ZrTa3C4 (No. 12)
functional: PET-OMat-S (machine-learned potential)
bulk modulus: 286 GPa

PbCdSSe (No. 25)
functional: PET-OMat-S (machine-learned potential)
bulk modulus: 28 GPa